First-principles data

According to r²SCAN+rVV10, Co substituting for Pt (10-fold site) in MoPt2Si3 (Pmc21) (1 in 8) has a ΔE_sub of 0.76 eV.
According to r²SCAN+rVV10, a Zr_Sc center in tetragonal Sc2RuBi intermetallic (No. 123) (1 in 16) (remark: doubtful: it includes the strain energy of another functional's geometry) has a ΔE_sub of 0.44 eV.
According to HSE06, TiNi4 (I4/m) has an elastic stiffness constant C33 of 250.8 GPa, an elastic stiffness constant C44 of 100.3 GPa, a Voigt-Reuss-Hill Poisson ratio ν_VRH of 0.360, an isotropic aggregate V_P of 5.885 km s⁻¹, an aggregate shear-wave velocity V_S of 2.749 km s⁻¹ and a Debye temperature derived from elastic moduli of 411.0 K.
According to HISS, a neutral C_i center in orthorhombic AgCu9 intermetallic (No. 65) (50-atom cell) has an average DOS within approximately ±0.4 eV of the Fermi level of 0.204 states/eV per atom.
At the rev-vdW-DF2 level, a sheet of Sn4PtS10 (C2/m) (1 layer) shows an electron affinity (EA) of 5.17 eV.
According to GGA-PBEsol, monoclinic Ir10CoAu intermetallic (No. 12) has a formation energy from the elements of 0.15 eV atom⁻¹.
At the r²SCAN level, trigonal ordered PtSSe0.6Te0.4 (No. 156) shows an average DOS within approximately ±0.4 eV of the Fermi level of 0.252 states/eV per atom.
At the GGA-PBEsol level, the (100) facet of tetragonal Co4Pt5Ni4 intermetallic (No. 87) (9.4 Å film) shows a γ_surf of 2.87 J m⁻².
At the r²SCAN+D3(BJ)-ATM level, the (110) surface of Nb4Ru5Zn (P4/mmm) (6.7 Å film) shows a WF of 4.58 eV.
According to rVV10, a 2D slab of trigonal VCl3 (vanadium chloride) (No. 162) (2 layers) has a magnetization M of 0.50 μB per atom.
At the HSE06 level, a Co_Bi center in tetragonal zircon BiVO4 (25% Co) shows a computed largest E_g near the Fermi energy of 2.388 eV, a computed energy gap between occupied and unoccupied states of 2.388 eV, a total spin moment per cell of 4 μ_B and a largest on-site spin moment of 3.026 μ_B.
At the BEEF-vdW level, the (100) facet of orthorhombic LaPtGa2Al intermetallic (No. 44) (8.5 Å film) (remark: doubtful) shows an average DOS within approximately ±0.2 eV of the Fermi level of 0.643 states/eV per atom.
According to r²SCAN+D3(BJ), a 2D slab of orthorhombic MoReS4 (molybdenum rhenium sulfide) (No. 59) (2 layers) has a mean nearest-neighbor separation of 2.383 Å, a thickness d from the bottommost to the topmost atom of 9.372 Å and a mean interlayer spacing ⟨d⟩ of 6.142 Å.
According to HSE06, the (110) facet of monoclinic Ti4TaAl5 intermetallic (No. 10) (10.3 Å film) has a WF of 3.77 eV.
According to r²SCAN, B substituting for C in HfSiC2 (P-4m2) (1 in 16) has a computed energy gap between occupied and unoccupied states of 0.000 eV.
According to HSE06, a neutral Ga_Hf center in hexagonal Hf3Zr7Ga3Sb3 (hafnium zirconium gallium antimonide) (No. 189) (32-atom cell, from the pure elements) (remark: doubtful: it includes the strain energy of another functional's geometry) has a defect formation energy of 1.79 eV.